DFT results

Q: What does ωB97M-V/C-PCM//B3LYP-D4 give for the aqueous cleavage of the Si-O bond of SiF3-OAl(OH)3⁻ (a cluster model of a silicate of Al) by F⁻ (3 further explicit waters, etchant at 1 mol/L, associative path) (remark: this method missed its lab check; the change with temperature is unreliable; continuum solvation is poor at so high a charge; the metal has fewer neighbors than in many solids, so may react far more easily than its film; the metal may hold too few waters; forms with a further bridge, which can be much lower, were left out)?
A: The log10 of the per-bond transition state theory rate in s⁻¹ at 80 °C in 1 M etchant is 4.1.

Q: What does ωB97M-V/C-PCM//B3LYP-D4 give for the aqueous cleavage of the Si-B bond of SiH2(OH)-BH3⁻ (a cluster model of boron-doped silicon) by water (helped by NH3) (3 further explicit waters, etchant at 1 mol/L, direct path with no adduct) (remark: this method missed its lab check; the change with temperature is unreliable)?
A: The log10 of the per-bond transition state theory rate in s⁻¹ at 80 °C in 1 M etchant is -10.4.

Task: estimate the ωB97M-V/C-PCM//B3LYP-D4 result for the aqueous cleavage of the Si-O bond of Si(OH)F2-OSiH3 (a cluster model of SiO2) by HF (no further explicit waters, etchant at 1 mol/L, associative path) (remark: this method missed its lab check; the change with temperature is unreliable).
Answer: log10 of the per-bond transition state theory rate in s⁻¹ at 80 °C in 1 M etchant -3.0

Q: What does LC-ωPBE-D3(BJ)/SMD//B3LYP-D4 give for the reaction TaO(OH)<sub>2</sub>-OTaO(OH)<sub>2</sub> + CH3COOH (aq, Ta-O cleavage, Ta<sub>2</sub>O<sub>5</sub> cluster model) (3 further explicit waters, etchant at 1 mol/L, a path on which the metal first binds the new group) (remark: this method missed its lab check; the change with temperature is unreliable; the metal has fewer neighbors than in many solids, so may react far more easily than its film; the metal may hold too few waters; ωB97M-V's barriers on metals are below measured ones; forms with a further bridge, which can be much lower, were left out)?
A: The log10 of the per-bond transition state theory rate in s⁻¹ at 80 °C in 1 M etchant is 4.7.

Q: What does LC-ωPBE-D3(BJ)/SMD//B3LYP-D4 give for Ge-Ge bond oxidation by aqueous peracetic acid (Ge cluster model GeH<sub>2</sub>(GeH<sub>3</sub>)-GeH<sub>3</sub>) (3 further explicit waters, etchant at 1 mol/L, one-step oxidation) (remark: this method missed its lab check; ωB97M-V's barriers for Ge and SiGe are far above those from measured etch rates)?
A: The log10 of the per-bond transition state theory rate in s⁻¹ at 25 °C in 1 M etchant is -17.4.

Task: estimate the r2SCAN-D4/SMD//B3LYP-D4 result for the aqueous oxidation of the Si-As bond of SiH2(OH)-AsH2 (a cluster model of arsenic-doped silicon) by ClO⁻ (3 further explicit waters, etchant at 1 mol/L, one-step oxidation) (remark: this method missed its lab check; the change with temperature is unreliable; only the oxidant's O transfer was searched, and its Cl transfer may be much faster).
Answer: log10 of the per-bond transition state theory rate in s⁻¹ at 80 °C in 1 M etchant 6.5

Task: estimate the r2SCAN-D4/SMD//B3LYP-D4 result for the aqueous cleavage of the Ge-N bond of GeF3-NH2 (a cluster model of the oxidised surface of a nitride of Ge) by H3PO4 (3 further explicit waters, etchant at 1 mol/L, associative path) (remark: this method missed its lab check; the change with temperature is unreliable).
Answer: log10 of the per-bond transition state theory rate in s⁻¹ at 80 °C in 1 M etchant -0.5 and log10 of the per-bond transition state theory rate in s⁻¹ at 160 °C in 1 M etchant 2.0

Q: What does ωB97M-V/C-PCM//B3LYP-D4 give for the aqueous cleavage of the Si-N bond of Si(NHSiH3)(NH2)2-NHSiH3 (a cluster model of silicon nitride) by OH⁻ with N(CH3)4⁺ (3 further explicit waters, etchant at 1 mol/L, its parts already together, associative path) (remark: this method missed its lab check; the change with temperature is unreliable; ωB97M-V's Si-N barriers are far below those from measured etch rates)?
A: The lg(k/s⁻¹) per bond from Eyring theory at 80 °C and c(preassociated etchant) = 1 mol/L is 1.2.

Task: estimate the r2SCAN-D4/SMD//B3LYP-D4 result for the aqueous cleavage of the In-P bond of In(OH)2(H2O)-PH2 (a cluster model of InP) by HF (4 further explicit waters, etchant at 1 mol/L, a path on which the metal first binds the new group) (remark: this method missed its lab check; the change with temperature is unreliable; the metal has fewer neighbors than in many solids, so may react far more easily than its film; the metal may hold too few waters; ωB97M-V's barriers on metals are below measured ones).
Answer: log10 of the per-bond transition state theory rate in s⁻¹ at 80 °C in 1 M etchant 2.3

Q: What does LC-ωPBE-D3(BJ)/SMD//B3LYP-D4 give for the aqueous reaction of HF with MoO<sub>2</sub>(OH)-NHMoO<sub>2</sub>OH (a model cluster for the oxidised surface of molybdenum nitride) that breaks the Mo–N bond (3 further explicit waters, etchant at 1 mol/L, a path on which the metal first binds the new group) (remark: this method missed its lab check; the change with temperature is unreliable; the metal has fewer neighbors than in many solids, so may react far more easily than its film; the metal may hold too few waters; ωB97M-V's barriers on metals are below measured ones; forms with a further bridge, which can be much lower, were left out)?
A: The log10 of the per-bond transition state theory rate in s⁻¹ at 80 °C in 1 M etchant is 9.3.

Task: estimate the ωB97M-V/C-PCM//B3LYP-D4 result for the aqueous cleavage of the Ge-O bond of Ge(OH)3-OGe(OH)3 (a cluster model of GeO2) by F⁻ (no further explicit waters, etchant at 1 mol/L, associative path) (remark: this method missed its lab check; the change with temperature is unreliable; the vibrations don't confirm a saddle; with so few waters the barrier may be far off).
Answer: log10 of the per-bond transition state theory rate in s⁻¹ at 80 °C in 1 M etchant 3.5

Q: What does r2SCAN-D4/SMD//B3LYP-D4 give for the aqueous oxidation of the Si-Sb bond of SiH2(OH)-SbH2 (a cluster model of antimony-doped silicon) by H2O2 with F⁻ (3 further explicit waters, etchant at 1 mol/L, its parts already together, multistep oxidation) (remark: this method missed its lab check; the change with temperature is unreliable)?
A: The lg(k/s⁻¹) per bond from Eyring theory at 80 °C and c(preassociated etchant) = 1 mol/L is 3.2.

Task: estimate the PBE0-D3(BJ)/SMD//B3LYP-D4 result for Sn–O bond cleavage by HCl in the tin silicate cluster model SnF<sub>3</sub>-OSi(OH)<sub>3</sub> in aqueous solution (3 further explicit waters, etchant at 1 mol/L, its parts already together, a path on which the metal first binds the new group) (remark: this method missed its lab check; the change with temperature is unreliable; the metal has fewer neighbors than in many solids, so may react far more easily than its film; the metal may hold too few waters; ωB97M-V's barriers on metals are below measured ones; forms with a further bridge, which can be much lower, were left out).
Answer: lg(k/s⁻¹) per bond from Eyring theory at 80 °C and c(preassociated etchant) = 1 mol/L 4.9

Q: What does LC-ωPBE-D3(BJ)/SMD//B3LYP-D4 give for Si–H bond scission by HF(aq) in the SiH(SiH<sub>3</sub>)<sub>2</sub>–H cluster model of Si (4 further explicit waters, etchant at 1 mol/L, associative path) (remark: this method missed its lab check; the change with temperature is unreliable)?
A: The log10 of the per-bond transition state theory rate in s⁻¹ at 80 °C in 1 M etchant is -1.8.

Task: estimate the PBE0-D3(BJ)/SMD//B3LYP-D4 result for the aqueous reaction in which the HO<sub>2</sub>⁻ anion oxidizes the germanium–tin bond of the GeSn model cluster GeF<sub>3</sub>-SnH<sub>3</sub> (3 further explicit waters, etchant at 1 mol/L, multistep oxidation) (remark: this method missed its lab check; the change with temperature is unreliable; another path, with a much lower barrier, may be taken instead; a lower path may exist).
Answer: log10 of the per-bond transition state theory rate in s⁻¹ at 80 °C in 1 M etchant 3.0

Q: What does LC-ωPBE-D3(BJ)/SMD//B3LYP-D4 give for the aqueous cleavage of the In-N bond of In(OH)2(H2O)-NHIn(OH)2(H2O) (a cluster model of InN) by HF with H3O⁺ (3 further explicit waters, etchant at 1 mol/L, its parts already together, a path on which the metal first binds the new group) (remark: this method missed its lab check; the metal has fewer neighbors than in many solids, so may react far more easily than its film; the metal may hold too few waters; ωB97M-V's barriers on metals are below measured ones; forms with a further bridge, which can be much lower, were left out)?
A: The lg(k/s⁻¹) per bond from Eyring theory at 25 °C and c(preassociated etchant) = 1 mol/L is -0.4.

Q: What does r2SCAN-D4/SMD//B3LYP-D4 give for acid hydrolysis of the Si-O bond of Si(CF<sub>3</sub>)(OH)<sub>2</sub>-OSiH<sub>3</sub> by H<sub>3</sub>O⁺ in water (cluster model of a low-k film or silane monolayer) (3 further explicit waters, etchant at 1 mol/L, associative path) (remark: this method missed its lab check; the change with temperature is unreliable; probably too high, as the hydronium must stay beside the bond)?
A: The log10 of the per-bond transition state theory rate in s⁻¹ at 80 °C in 1 M etchant is -0.7 and the log10 of the per-bond transition state theory rate in s⁻¹ at 160 °C in 1 M etchant is -0.1.

Task: estimate the LC-ωPBE-D3(BJ)/SMD//B3LYP-D4 result for the aqueous cleavage of the Hf-N bond of Hf(NH2)3-NHHf(NH2)3 (a cluster model of a nitrogen-rich nitride of Hf) by HF2⁻ (3 further explicit waters, etchant at 1 mol/L, a path on which the metal first binds the new group) (remark: this method missed its lab check; the metal has fewer neighbors than in many solids, so may react far more easily than its film; the metal may hold too few waters; ωB97M-V's barriers on metals are below measured ones; forms with a further bridge, which can be much lower, were left out).
Answer: log10 of the per-bond transition state theory rate in s⁻¹ at 25 °C in 1 M etchant 5.1

Task: estimate the ωB97M-V/C-PCM//B3LYP-D4 result for the aqueous cleavage of the Si-O bond of Si-OH at a corner of the cube Si8O12, whose other corners bear H (a cluster model of SiO2) by HF (3 further explicit waters, etchant at 1 mol/L, associative path) (remark: this method missed its lab check; the change with temperature is unreliable).
Answer: log10 of the per-bond transition state theory rate in s⁻¹ at 80 °C in 1 M etchant -0.3

Task: estimate the PBE0-D3(BJ)/SMD//B3LYP-D4 result for the aqueous reaction of H<sub>3</sub>PO<sub>4</sub> with MoO<sub>2</sub>(OH)-NHMoO<sub>2</sub>OH (a model cluster for the oxidised surface of molybdenum nitride) that breaks the Mo–N bond (3 further explicit waters, etchant at 1 mol/L, a path on which the metal first binds the new group) (remark: this method missed its lab check; the change with temperature is unreliable; rough, as its top isn't a saddle; the metal has fewer neighbors than in many solids, so may react far more easily than its film; the metal may hold too few waters; ωB97M-V's barriers on metals are below measured ones; forms with a further bridge, which can be much lower, were left out).
Answer: log10 of the per-bond transition state theory rate in s⁻¹ at 80 °C in 1 M etchant 10.7 and log10 of the per-bond transition state theory rate in s⁻¹ at 160 °C in 1 M etchant 9.0

Task: estimate the PBE0-D3(BJ)/SMD//B3LYP-D4 result for Si–N bond cleavage by aqueous H<sub>2</sub>PO<sub>4</sub>⁻ in the silicon nitride cluster model Si(NH<sub>2</sub>)F<sub>2</sub>-N(SiH<sub>3</sub>)<sub>2</sub> (3 further explicit waters, etchant at 1 mol/L, associative path) (remark: this method missed its lab check; the change with temperature is unreliable; rough, as its top isn't a saddle; ωB97M-V's Si-N barriers are far below those from measured etch rates).
Answer: log10 of the per-bond transition state theory rate in s⁻¹ at 80 °C in 1 M etchant 6.9 and log10 of the per-bond transition state theory rate in s⁻¹ at 160 °C in 1 M etchant 6.2

Task: estimate the LC-ωPBE-D3(BJ)/SMD//B3LYP-D4 result for the aqueous cleavage of the Si-O bond of Si(OH)3-OH by water (helped by NH4⁺) (3 further explicit waters, etchant at 1 mol/L, associative path) (remark: this method missed its lab check; the change with temperature is unreliable).
Answer: log10 of the per-bond transition state theory rate in s⁻¹ at 80 °C in 1 M etchant -2.2

Task: estimate the ωB97M-V/C-PCM//B3LYP-D4 result for the reaction of aqueous HF<sub>2</sub>⁻ and NH<sub>4</sub>⁺ with Si(OSiH<sub>3</sub>)(SiH<sub>3</sub>)<sub>2</sub>-H that breaks its Si-H bond (a cluster representing the native oxide on silicon) (3 further explicit waters, etchant at 1 mol/L, its parts already together, associative path) (remark: this method missed its lab check; the change with temperature is unreliable).
Answer: lg(k/s⁻¹) per bond from Eyring theory at 80 °C and c(preassociated etchant) = 1 mol/L 0.8

Q: What does r2SCAN-D4/SMD//B3LYP-D4 give for the aqueous reaction Si(NH<sub>2</sub>)F<sub>2</sub>-N(SiH<sub>3</sub>)<sub>2</sub> + F⁻ + NH<sub>4</sub>⁺ (Si–N cleavage, silicon nitride cluster model) (3 further explicit waters, etchant at 1 mol/L, its parts already together, associative path) (remark: this method missed its lab check; the change with temperature is unreliable; probably overstates the barrier, as another protonated group would leave first; counts from a minimum that may not be reached; ωB97M-V's Si-N barriers are far below those from measured etch rates)?
A: The lg(k/s⁻¹) per bond from Eyring theory at 80 °C and c(preassociated etchant) = 1 mol/L is 5.7.

Task: estimate the LC-ωPBE-D3(BJ)/SMD//B3LYP-D4 result for the aqueous cleavage of the Zr-O bond of ZrF3-OZr(OH)3 (a cluster model of ZrO2) by HF (3 further explicit waters, etchant at 1 mol/L, a path on which the metal first binds the new group) (remark: this method missed its lab check; the metal has fewer neighbors than in many solids, so may react far more easily than its film; the metal may hold too few waters; ωB97M-V's barriers on metals are below measured ones; forms with a further bridge, which can be much lower, were left out).
Answer: log10 of the per-bond transition state theory rate in s⁻¹ at 25 °C in 1 M etchant 2.4

Task: estimate the r2SCAN-D4/SMD//B3LYP-D4 result for the wet-etch step in which aqueous HF2⁻ breaks the Al-N bond of the AlN cluster model AlCl2(H2O)-NHAl(OH)2(H2O) (1 M etchant, 3 more waters treated explicitly, bond from the metal to the incoming group forms first) (remark: this method missed its lab check; the change with temperature is unreliable; the metal has fewer neighbors than in many solids, so may react far more easily than its film; the metal may hold too few waters; ωB97M-V's barriers on metals are below measured ones; forms with a further bridge, which can be much lower, were left out).
Answer: log10 of the per-bond transition state theory rate in s⁻¹ at 80 °C in 1 M etchant 5.6

Q: What does LC-ωPBE-D3(BJ)/SMD//B3LYP-D4 give for aqueous-phase acidic hydrolysis of the silicon–nitrogen bond by H<sub>3</sub>O⁺ in silicon nitride modeled as the Si(NHSiH<sub>3</sub>)(OH)<sub>2</sub>-NHSiH<sub>3</sub> cluster (3 further explicit waters, etchant at 1 mol/L, associative path) (remark: this method missed its lab check; ωB97M-V's Si-N barriers are far below those from measured etch rates)?
A: The log10 of the per-bond transition state theory rate in s⁻¹ at 25 °C in 1 M etchant is 4.4.

Task: estimate the PBE0-D3(BJ)/SMD//B3LYP-D4 result for H<sub>2</sub>SO<sub>4</sub> attack on an In(OH)<sub>2</sub>(H<sub>2</sub>O)-OIn(OH)<sub>2</sub>(H<sub>2</sub>O) cluster representing In<sub>2</sub>O<sub>3</sub> with In–O bond rupture in aqueous medium (3 further explicit waters, etchant at 1 mol/L, its parts already together, a path on which the metal first binds the new group) (remark: this method missed its lab check; the change with temperature is unreliable; the metal has fewer neighbors than in many solids, so may react far more easily than its film; the metal may hold too few waters; ωB97M-V's barriers on metals are below measured ones; forms with a further bridge, which can be much lower, were left out).
Answer: lg(k/s⁻¹) per bond from Eyring theory at 80 °C and c(preassociated etchant) = 1 mol/L 4.3 and lg(k/s⁻¹) per bond from Eyring theory at 160 °C and c(preassociated etchant) = 1 mol/L 5.9

Q: What does r2SCAN-D4/SMD//B3LYP-D4 give for the aqueous oxidation of the Si-As bond of SiF3-AsH2 (a cluster model of arsenic-doped silicon) by peracetic acid (3 further explicit waters, etchant at 1 mol/L, multistep oxidation) (remark: this method missed its lab check; the change with temperature is unreliable)?
A: The log10 of the per-bond transition state theory rate in s⁻¹ at 80 °C in 1 M etchant is 6.5.

Q: What does ωB97M-V/C-PCM//B3LYP-D4 give for the Ti–O cleavage reaction Ti(OH)<sub>3</sub>–OSi(OH)<sub>3</sub> + H<sub>2</sub>O<sub>2</sub> in water (titanium silicate cluster model, O–O bond unbroken) (3 further explicit waters, etchant at 1 mol/L, a path on which the metal first binds the new group) (remark: this method missed its lab check; the metal has fewer neighbors than in many solids, so may react far more easily than its film; the metal may hold too few waters; ωB97M-V's barriers on metals are below measured ones; forms with a further bridge, which can be much lower, were left out)?
A: The log10 of the per-bond transition state theory rate in s⁻¹ at 25 °C in 1 M etchant is 4.2.

Task: estimate the LC-ωPBE-D3(BJ)/SMD//B3LYP-D4 result for the aqueous-phase oxidation of In(OH)<sub>2</sub>(H<sub>2</sub>O)-PH<sub>2</sub> (a model cluster for InP) with H<sub>2</sub>O<sub>2</sub> at the In-P bond (3 further explicit waters, etchant at 1 mol/L, multistep oxidation) (remark: this method missed its lab check; the change with temperature is unreliable; B3LYP-D4 and ωB97M-V disagree, so the saddle may be misplaced; the metal has fewer neighbors than in many solids, so may react far more easily than its film; the metal may hold too few waters; ωB97M-V's barriers on metals are below measured ones).
Answer: log10 of the per-bond transition state theory rate in s⁻¹ at 80 °C in 1 M etchant -7.8

Task: estimate the r2SCAN-D4/SMD//B3LYP-D4 result for the Si-O bond-breaking step in wet etching of Zr silicate by aqueous HF plus H<sub>3</sub>O⁺ (cluster model SiF<sub>3</sub>-OZr(OH)<sub>3</sub>) (3 further explicit waters, etchant at 1 mol/L, its parts already together, associative path) (remark: this method missed its lab check; the change with temperature is unreliable; the metal has fewer neighbors than in many solids, so may react far more easily than its film; the metal may hold too few waters; forms with a further bridge, which can be much lower, were left out).
Answer: lg(k/s⁻¹) per bond from Eyring theory at 80 °C and c(preassociated etchant) = 1 mol/L 6.8